Formula; Symmetry; System; Method; Result
zirconium diarsenide (ZrAs2); Pnma; (001) surface; DFT-r2SCAN; surface energy 1.11 J/m2
Bi3O2S2I; I4mm; -; r²SCAN+D4; "density 7.68 g/cm³; energy above competing phases 0 meV/atom"
PbGaF7; C2/m; -; r²SCAN+rVV10; bulk modulus 66 GPa
YPd2Si(101) surface; Pnma; -; DFT-r2SCAN; surface energy 1.43 J/m2
Mg18Cd5SnTe24; P2; -; HSEsol; net moment 0.00 μB/atom
zirconium(IV) nitride (Zr3N4); C2/m; -; DFT-r2SCAN; net moment 0.00 μB/atom
Mg3WN4(100) surface; I-43m; slab: large; the study of adsorption in HSE06 (starting from r²SCAN's structures); adsorption energy of H by HSE06 0.06 eV
niobium germanium carbide MAX phase(10-11) surface; P6_3/mmc; -; r²SCAN+rVV10; surface energy 2.45 J/m2